According to r2SCAN, a Zn atom (bonded to 3 O; to 4 O without the defect; 2.43 Å from the defect) at an O vacancy holding one H (charge -1; as H on metal; the missing O was bonded to 1 In, 1 Ga and 2 Zn; nearest metals Ga at 1.9 Å, Zn at 2.4 Å, Zn at 2.5 Å, In at 2.9 Å and Ga at 3.4 Å) in amorphous InGaZnO4 cooled from the melt at 270 K/ps (remark: such values missed their lab check; a learned potential made the glass; it may ionize in a larger cell; metals trap two of the electrons, and in HSE06 such forms are almost never as stable as charge +1) has a quadrupole coupling C_Q of ⁶⁷Zn of 59.1 MHz and a field-gradient asymmetry η of 0.23.